Simulation summary

Within r2SCAN on HSE06 geometries, the complex formed by Zr-site Sc and Zr-site Ga in m-ZrO2 (charge -1, spin 1/2, about C1 symmetry, nucleus: Zr with 7 O at 2.05 to 2.28 Å, 2.28 Å from the atom with the most spin) (remark: this charge is never the stable one; the isotropic part lacks core polarization; in a test radical the isotropic part was over 25% off the all-electron value) is found to have a ⁹¹Zr anisotropic hyperfine coupling constant b (A∥ = a + 2b) of 0.62 MHz.